N at the fcc Rh Σ5 (210)[001] symmetric tilt GB (site of lowest segregation energy, one solute atom per 0.81 nm²) was studied in DFT (r2SCAN), where its r_min(N–Rh) measured from the solute equals 2.01 Å, its net atomic charge of the N solute (Bader) equals -0.90 e and its Voronoi volume of the N solute equals 9.4 Å^3.
Within DFT (r2SCAN), absorbed moisture (a single H2O, molecular or as two -OH groups) in amorphous indium-gallium-zinc oxide with a metal atom ratio of 1:2:1 (at a site beside a void where it rests at charge 0 as two hydroxyls, with O bonded to Ga at 1.94 Å, Zn at 2.23 Å, In at 2.29 Å, and O bonded to Ga at 2.10 Å, Ga at 2.13 Å, Zn at 2.44 Å, Fermi level at the conduction band minimum, against water vapour) (remark: a learned potential made the glass; not checked against measurements, and a related check on crystals missed; without dispersion; one site in one model) is found to have a formation energy in charge state 0 of -0.70 eV.
NH₃-assisted water attack on Si(SiH₃)₃–F (molecular model of halogen-etched silicon) with Si–F bond rupture in aqueous solution (explicit solvation by 3 further H2O, 1 mol dm⁻³ etchant, by an associative mechanism) was studied in LC-ωPBE-D3(BJ)/SMD//B3LYP-D4 (remark: this method missed its lab check), where its relative Gibbs energy of the pre-reactive complex (25 °C, separated reactants as zero) equals 19.1 kJ mol⁻¹, its first transition-state free energy with respect to infinitely separated reactants (silicon–oxygen bond formation and hydrogen transfer, 25 °C) equals 22.4 kJ mol⁻¹, its ΔG(INT) vs. separated reactants (adduct, 25 °C) equals 17.2 kJ mol⁻¹, its Gibbs free energy of TS2 (Si–F bond cleavage) relative to the separated reactants at 25 °C equals 33.8 kJ mol⁻¹ and its relative Gibbs energy of the post-reaction complex (25 °C, separated reactants as zero) equals -5.1 kJ mol⁻¹.
Within ωB97M-V//ωB97X-D3(BJ), the reactant complex of the gas-phase ligand exchange RhCp(CO)2 + Al(CH3)3 → Rh(CH3)(CO)2 + Al(CH3)2Cp (singlet) (remark: not checked against measurements) is found to have an enthalpy relative to the separated reactants at 298 K of -55.8 kJ mol⁻¹.
the reaction of H₂O with GeH(GeH₃)(SiH₃)₂ in water to give GeH₄ and GeH(OH)(SiH₃)₂ (non-ionized species at 1 mol·L⁻¹ in pure water, solvent not modeled explicitly) was studied in DLPNO-CCSD(T)/CBS//B3LYP-D4 plus ωB97M-V/SMD solvation (remark: checked against only a few measurements), where its free energy of reaction ΔG_r (T = 25 °C) equals 28.4 kJ mol⁻¹.
Within PBEsol on r2SCAN+rVV10 geometries, an unsupported 3-cation-layer Hf₀.₅Zr₀.₅O₂ (001) slab cleaved from the tetragonal P42/nmc phase (bare slab with cations ordered in alternating Hf and Zr planes, Miller indices for a 3.6 × 3.6 × 5.2 Å cell) (remark: not checked against measurements) is found to have a γ_surf (mean of both faces) of 1.35 J/m², a ΔE vs. bulk monoclinic (P21/c) of 826.3 meV per cation, a parent-crystal ΔE vs. bulk monoclinic (P21/c) of 106.7 meV per cation and an absolute vacuum-level difference between the two surfaces of 0.01 eV.
The reaction In* + 3 F* + Ga(NMe2)3(g) → In vacancy + InF2(NMe2)(g) + GaF(NMe2)2(g) at a top In atom (originally bonded to 3 O and 3 F) on In₂O₃(111) (bixbyite, Ia-3, fluorinated surface, 3.4 F/nm²) (in-plane supercell area: 1.78 nm2) was studied in r2SCAN+rVV10 (remark: this method missed its lab check on which materials etch), where its overall reaction energy per removed atom equals 6.29 eV.
the surface reaction Nb(CH₃)₃Cl₂* + SiCl₃* ⟶ Nb(CH₃)₃Cl* + SiCl₄* on the Si-terminated NbSi₂(101̄2) slab was studied in optB88-vdW//rev-vdW-DF2 (remark: this method puts whole depositions too far uphill), where its reaction energy relative to isolated adsorbed species, without coadsorbate interactions equals 0.60 eV.